SiCl2CH3* on Ru(0001) | rev-vdW-DF2 | net QTAIM charge on the adsorbate -0.04 e | Δφ on adsorption at 1.02 nm² per adsorbate -0.58 eV | maximum harmonic vibrational wavenumber of the adsorbate 3033 cm⁻¹
B1 magnesium oxide, P substitutional on O, charge +1, spin 1, about D3d symmetry, nucleus: P with 6 Mg at 2.35 Å, part of the defect and with the most spin | PBEsol on HSE06 geometries | spin density integrated over the atom's Voronoi cell 1.044 electrons
bare Ru(0001) versus amorphous SiO2 with 4.1 OH per nm², initial uptake of RuO4 after the inhibitor acetic acid (100 Pa; a full layer wherever it stays), precursor at 10 Pa | transition-state theory on rev-vdW-DF2//r2SCAN+rVV10 (no better than guessing on published processes) (remark: this method missed its lab check on sticking probabilities; first steps on ideal surfaces, not a film's selectivity; one patch of a glass that a learned potential made; the slab has a lower form; this approach missed its lab check on selectivity; uptake on Ru(0001) is rough) | log10[uptake rate on Ru(0001) / uptake rate on SiO2] at 150 °C 6.4
wurtzite gallium nitride, F–vacancy defect pair (F_N–V_Ga), total magnetic moment 1 μB for q = +2 and 2 μB for q = +1 | r2SCAN (remark: the spin is unsure; may be a broken-symmetry spin state; one charge would lose its carrier to a band; such barriers missed their lab check, and real ones can be far lower) | classical barrier for hole capture at charge state +1 (configuration-coordinate diagram) 0.15 eV | ΔE_b for h⁺ capture (Marcus), initial charge state +1 0.15 eV